Task: estimate the DD-PBE0 on HSE06 geometries result for F on O's site next to Ge on Al's site in α-Al2O3 (space group R-3c) (charge +1, spin 1/2, about C1 symmetry, nucleus: Ge with 5 O at 1.88 to 2.13 Å, part of the defect and with the most spin) (remark: this charge is never the stable one; the isotropic part lacks core polarization).
Answer: isotropic ⁷³Ge hyperfine coupling a -1284 MHz and axial ⁷³Ge hyperfine coupling b (A∥ = a + 2b) -12.9 MHz

Task: estimate the DFT (PBEsol) result for the band of the torsion of SH2 bonded to Zn (one mode per cell) at the reacting site before the step S-H* + HfCl4 → S-HfCl3* + HCl on zinc-blende ZnS(110) with 1 ML of H2S (one per surface Zn), one-third dissociated into SH and H (cell area 1.2 nm²) (remark: not checked against measurements).
Answer: infrared intensity (per cell, field normal to the surface) 3.0 km/mol

Q: What does hybrid DFT (HSE06) give for Sc on Hf's site next to W on Hf's site in monoclinic HfO2 (space group P21/c) (charge -1, spin 1, about C1 symmetry, nucleus: Sc with 7 O at 2.07 to 2.35 Å, part of the defect, 3.25 Å from the atom with the most spin) (remark: not checked against measurements)?
A: The quadrupole coupling eQVzz/h of ⁴⁵Sc is -9.79 MHz and the field-gradient asymmetry η is 0.36.

Q: What does HISS give for a Sb dopant on a N site (Sb_N) in AlN (total magnetic moment 3 μB for q = +3 and 2 μB for q = +2) (remark: the spin is unsure; such values missed their lab check)?
A: The emission width at 0 K (electron capture at charge +3) is 0.51 eV.